First-principles data

| Compound | Symmetry | System | Functional | Result |
|---|---|---|---|---|
| LiPdAl2 | Fm-3m | - | r²SCAN | enthalpy of formation -0.65 eV per atom |
| GeW2O8 | P2/c | - | Boltzmann equation in the hybrid HSE06 | HSE06 coherence fraction κC/(κP + κC) at 300 K 5.38 %; highest-to-lowest directional ratio of lattice thermal conductivity κl at 300 K obtained by solving the BTE with HSE06 1.39; lowest directional lattice thermal conductivity at 300 K from the Boltzmann transport equation with HSE06 7.11 W/(m K); mean phonon Γ/ω (HSE06, 300 K) 1.7 %; mean phonon thermal conductivity at 300 K from Boltzmann transport with the HSE06 hybrid functional 8.20 W/(m K) |
| Lu2Sn2O7 | Fd-3m | - | HSE06 | computed energy band gap 4.42 eV |
| tetragonal O6Sn2Ti | P4_2/mnm, tetragonal | - | r²SCAN | a-axis lattice thermal conductivity at 300 K (r2SCAN, phonon BTE) 17.60 W/(m K); lattice thermal cond. κ_latt ∥ b (T = 300 K, r2SCAN, Boltzmann eq.) 17.60 W/(m K); r2SCAN BTE lattice thermal conductivity along c at 300 K 21.24 W/(m K); Λ50 at 300 K (phonon BTE, r2SCAN) 62.3 nm; direction-averaged phonon thermal conductivity of the isotopically pure crystal at 300 K from the Boltzmann transport equation with r2SCAN 19.26 W/(m K); four-phonon contribution to the total scattering rate of heat-carrying phonons at 300 K (BTE, r2SCAN) 3.6 % |
| LaGa2H2 | P-3m1 | (10-11) surface | r²SCAN | surface energy γ 0.69 J/m2 |
| orthorhombic AuBa2In5 | Amm2, orthorhombic | - | PBEsol with the coupling to phonons | electronic heat capacity coefficient γel 10.68 mJ/(mol K²) |
| CaVO2 | C2/m | - | r2SCAN+U | computed energy band gap 2.68 eV |
| cubic beryllium telluride | F-43m, cubic | - | HSEsol | enthalpy of formation -0.50 eV per atom |